GaSb (F-43m, #216), [111] tensile test at a constant confining pressure of 4 GPa, other stresses relaxed, stress and strain measured from the hydrostatically compressed state / r2SCAN (remark: on a k-mesh that may miss the band edges) / calculated E_gap (tensile strain = 12.5%) 0.00 eV / calculated E_gap (tensile strain = 15%) 0.00 eV / calculated E_gap (tensile strain = 17.5%) 0.00 eV / calculated E_gap (tensile strain = 20%) 0.00 eV / calculated E_gap (tensile strain = 22.5%) 0.00 eV / calculated E_gap (tensile strain = 25%) 0.00 eV
Si (Fd-3m, #227), (100) cleavage through a layer of substitutional Sb on Si sites, Sb coverage 1.69 atoms nm⁻² or 1 per 4 primitive 1×1 cells, no net cell charge, cleavage through a 1.36 Å interlayer gap / r2SCAN (remark: on a k-mesh that may miss the band edges) / calculated energy gap E_g after rigid separation to a large distance 0.00 eV
Ge3N4 (P6_3/m, #176), β-Si3N4 prototype, stretched along [2-1-10] with all other strains free to relax / HSE06 on r2SCAN geometries (remark: on a coarse k-mesh that may miss the band edges) / E_g at the highest stress reached with r2SCAN 1.07 eV
ZrO2 (Pca21), polar orthorhombic structure, axes b < c < a, in shear on (001) along [100], other stresses relaxed / r2SCAN (remark: on a k-mesh that may miss the band edges) / calculated E_g at 0% strain in shear 4.39 eV / calculated E_g at 1.4% strain in shear 4.39 eV / calculated E_g at 3.5% strain in shear 4.38 eV / calculated E_g at 5.2% strain in shear 4.37 eV / calculated E_g at 6.1% strain in shear 4.36 eV / calculated E_g at 6.5% strain in shear 4.36 eV
ZnS (F-43m, #216), shear plane (111), shear direction [11-2], remaining stresses zero / r2SCAN (remark: on a k-mesh that may miss the band edges) / calculated E_g at 17.5% strain in shear 2.39 eV / calculated E_g at 21% strain in shear 2.35 eV / calculated E_g at 24.5% strain in shear 2.32 eV / calculated E_g at 28% strain in shear 2.18 eV / calculated E_g at 31.5% strain in shear 1.96 eV / calculated E_g at 35% strain in shear 1.74 eV
BeO (P6_3mc, #186), (10-10) cleavage, wurtzite-type, cleavage plane between layers spaced 1.56 Å apart, exposing beryllium and oxygen on each face / r2SCAN (remark: on a k-mesh that may miss the band edges) / calculated bandgap at a rigid opening displacement of 1.05 Å 5.75 eV / calculated bandgap at a rigid opening displacement of 1.4 Å 4.96 eV / calculated bandgap at a rigid opening displacement of 1.9 Å 4.32 eV / calculated bandgap at a rigid opening displacement of 2.6 Å 3.95 eV / calculated bandgap at a rigid opening displacement of 3.6 Å 3.91 eV
AlSb (F-43m), cleavage on the (100) plane, cut between atomic planes 1.54 Å apart, with Al outermost on one side and Sb on the other / r2SCAN (remark: on a k-mesh that may miss the band edges) / calculated bandgap at a rigid opening displacement of 0.15 Å 1.40 eV / calculated bandgap at a rigid opening displacement of 0.3 Å 1.20 eV / calculated bandgap at a rigid opening displacement of 0.45 Å 0.94 eV / calculated bandgap at a rigid opening displacement of 0.6 Å 0.63 eV / calculated bandgap at a rigid opening displacement of 0.8 Å 0.12 eV / calculated bandgap at a rigid opening displacement of 1.05 Å 0.00 eV
SiC (P6_3mc, #186), 6H, (10-10)[-12-10] shear, all other stress components relaxed / r2SCAN (remark: on a k-mesh that may miss the band edges) / calculated E_g at 0% strain in shear 2.40 eV / calculated E_g at 1.4% strain in shear 2.27 eV / calculated E_g at 3.5% strain in shear 2.06 eV / calculated E_g at 7% strain in shear 1.68 eV / calculated E_g at 10.5% strain in shear 1.22 eV / calculated E_g at 14% strain in shear 0.73 eV
CdSe (F-43m), cleavage on the (100) plane, cut between atomic planes 1.53 Å apart, with Se outermost on one side and Cd on the other / r2SCAN (remark: on a k-mesh that may miss the band edges) / calculated bandgap at a rigid opening displacement of 1.05 Å 0.00 eV / calculated bandgap at a rigid opening displacement of 1.4 Å 0.00 eV / calculated bandgap at a rigid opening displacement of 1.9 Å 0.00 eV / calculated bandgap at a rigid opening displacement of 2.6 Å 0.00 eV / calculated bandgap at a rigid opening displacement of 3.6 Å 0.00 eV
LiF (Fm-3m, #225), (210) cleavage, lithium and fluorine in the top layer of each fracture surface, split between planes spaced 0.89 Å apart / r2SCAN (remark: on a k-mesh that may miss the band edges) / calculated bandgap at a rigid opening displacement of 0.15 Å 10.14 eV / calculated bandgap at a rigid opening displacement of 0.3 Å 9.85 eV / calculated bandgap at a rigid opening displacement of 0.45 Å 9.49 eV / calculated bandgap at a rigid opening displacement of 0.51 Å 9.34 eV / calculated bandgap at a rigid opening displacement of 0.6 Å 9.10 eV / calculated bandgap at a rigid opening displacement of 0.8 Å 8.61 eV
ZnSe (F-43m, #216), under uniaxial tension along [111], all other stress components relaxed / r2SCAN (remark: on a k-mesh that may miss the band edges) / calculated E_gap (tensile strain = 12.5%) 1.09 eV / calculated E_gap (tensile strain = 13.6%) 1.07 eV / calculated E_gap (tensile strain = 15%) 1.10 eV / calculated E_gap (tensile strain = 17.5%) 1.27 eV